r2SCAN gives tetragonal Y4NiAg3 (P4/mmm) an Y–Ni nearest-neighbor distance of 2.98 Å and an Y–Ag nearest-neighbor distance of 3.11 Å.
r²SCAN+rVV10 predicts that rhombohedral Li4CuI5 (R3m) has an in-plane (ab) hole effective mass of 0.83 m_e.
r²SCAN+rVV10 shifted to the HSE06 gap predicts that monoclinic C16H14N4O (P21) has an E_onset (direct absorption, α = 1/μm) of 4.97 eV, a calculated excess of the optical onset over the energy gap of 0.01 eV, an E_onset (direct absorption, α = 10/μm) of 5.02 eV, a direct absorption coefficient at 589 nm of 0.00 per μm and a η_max of an ideal 0.5 μm thick solar cell (direct transitions only) of 0.0 %.
r2SCAN predicts that cubic LiScPdIn (F-43m) has a λ_dip (reflectance) of 520 nm and a reflectivity at the dip of 41 %.
HSE06 predicts that orthorhombic PbBi2Fe2TiO9 (Cmm2) has a calculated lowest direct bandgap of 3.53 eV and a calculated band-gap energy (incl. SOC) of 2.71 eV.
r²SCAN+rVV10 predicts that the 121Sb Mössbauer effect in trigonal La2SbS (P-3m1) has a ⟨δ⟩ relative to InSb of 1.04 mm/s.
r²SCAN+U predicts that rhombohedral NaNiP3O9 (R3) has a density-of-states mass of conduction electrons of 16 m_e, a CB effective density of states at room temperature of 1.6e+21 cm⁻³, a splitting between the lowest CB and the next like-spin CB of 0.00 eV, an energy separation to the opposite-spin conduction band minimum of 0.60 eV, a hole mass of 18 m_e and a density-of-states mass md* for holes of 19 m_e.
r²SCAN+rVV10 predicts that monoclinic USnS4 (C2/m) has an in-plane electron effective mass of 2.9 m_e, a density-of-states mass of conduction electrons of 9.4 m_e, a CB effective density of states at room temperature of 7.2e+20 cm⁻³, an energy of the next conduction band above the lowest one of 0.00 eV, a hole mass of 1.7 m_e and a mh* (∥ layers) of 1.2 m_e.
r2SCAN predicts that orthorhombic CaAg7F12 (Immm) has a number of 4d electrons per silver atom in filled states of 9.7, a normalized first moment of the occupied Ag 4d projected density of states about EF of -2.21 eV, a number of 2p electrons per fluorine atom in filled states of 5.7 and a normalized first moment of the occupied F 2p projected density of states about EF of -4.28 eV.
r²SCAN+rVV10 shifted to the HSE06 gap gives orthorhombic Cs2KGaAs2 (Ibam) a calculated excess of the optical onset over the energy gap of 0.28 eV, an E_onset (direct absorption, α = 10/μm) of 2.29 eV, a direct absorption coefficient at 589 nm of 7.4 per μm and a η_max of an ideal 0.5 μm thick solar cell (direct transitions only) of 23.1 %.
As measured, MnAlF5 (phase not stated) has an ordered moment of 4.05 μB (for Mn, 1.2 K). r²SCAN+U predicts that MnAlF5 (Immm) has a max. atomic-sphere spin moment ms of 4.18 μ_B.
r2SCAN gives dolomite-type MgCd(CO3)2 (R-3) a Pugh ratio (K/G) of 2.18, a longitudinal sound velocity vL of 6.61 km/s, a shear wave velocity of 3.53 km/s, an average sound speed v_avg of 3.94 km/s, a Debye temperature of 539 K and a κ_min of 1.6 W m⁻¹ K⁻¹.